Computed values

With PBE, we obtain for CGeMoS (P-6m2, no. 187) a density of 6.704 g/cm3, a mean distance to the closest neighbouring atom of 2.299 Å, a unit-cell parameter a of 3.180 Å, a lattice constant c of 12.03 Å and a ⟨d⟩ from the Ge site to its 3 NNs of 2.197 Å.

Calculations on copper (Cmcm, no. 63) with PBEsol yield a density of 8.855 g/cm3, a mean distance to the closest neighbouring atom of 2.431 Å, a unit-cell parameter a of 2.431 Å, a b of 7.926 Å, a lattice constant c of 2.473 Å and a shortest distance between copper and a neighbouring atom of 2.431 Å. In experiments on Cu (fcc, Fm-3m), the density is 8.933 g/cm³ (293 K, X-ray).

Calculations on N3W2Zr (P-3m1, no. 164) with PBEsol yield a density of 13.18 g/cm3, a mean distance to the closest neighbouring atom of 2.157 Å, a unit-cell parameter a of 3.092 Å, a lattice constant c of 7.624 Å and a ⟨d⟩ from the W site to its 6 NNs of 2.171 Å.

Calculations on BaK2S2 (P-3m1) with PBEsol yield a density of 2.932 g/cm3, a mean distance to the closest neighbouring atom of 3.075 Å, a unit-cell parameter a of 4.805 Å, a lattice constant c of 7.919 Å and a ⟨d⟩ from the K site to its 4 NNs of 3.102 Å.

Calculations on hafnium germanate (P-4m2, no. 115) with r²SCAN yield a density of 8.329 g/cm3, a mean distance to the closest neighbouring atom of 1.931 Å, a unit-cell parameter a of 3.414 Å, a lattice constant c of 5.391 Å and a ⟨d⟩ from the Ge site to its 4 NNs of 1.902 Å.

With PBEsol, we obtain for O6SnSr2Zr (Fm-3m, no. 225) a density of 5.811 g/cm3, a mean distance to the closest neighbouring atom of 2.212 Å, a unit-cell parameter a of 8.193 Å and a ⟨d⟩ from the Sr site to its 4 NNs of 2.897 Å.

With LDA, we obtain for carborundum (P63/mmc, no. 194) a density of 4.075 g/cm3, a mean distance to the closest neighbouring atom of 2.014 Å, a unit-cell parameter a of 2.833 Å, a lattice constant c of 4.702 Å and a shortest distance between silicon and a neighbouring atom of 2.014 Å. Measurements on SiC (α, P63mc) find a density of 3.15 g/cm³ (single crystal, whisker).

Calculations on O5ReSn (Amm2, no. 38) with PBEsol yield a density of 6.567 g/cm3, a mean distance to the closest neighbouring atom of 1.894 Å, a unit-cell parameter a of 3.796 Å, a b of 3.819 Å, a lattice constant c of 13.43 Å and a ⟨d⟩ from the Re site to its 6 NNs of 1.909 Å.